the gas-phase dissociative electron attachment e⁻ + CF3C≡CH → CF3CC + H⁻, parent molecule: 3,3,3-trifluoropropyne by PBE0-D3(BJ)//ωB97X-D3(BJ) (remark: not checked against measurements) -> thermochemical threshold energy at 0 K 5.11 eV
a-InGaO (In:Ga = 1:5), In atom (bonded to 5 O; to 6 O without the defect; 2.35 Å from the defect) at an O vacancy (charge +2; the missing O was bonded to 2 In and 2 Ga; nearest metals Ga at 2.0 Å, In at 2.4 Å, In at 3.0 Å, Ga at 3.1 Å and In at 3.3 Å) by HSE06 on r2SCAN geometries (remark: such values missed their lab check, which had only other elements; a learned potential made the glass; includes a lasting rearrangement of the glass) -> quadrupole coupling C_Q of ¹¹⁵In 171 MHz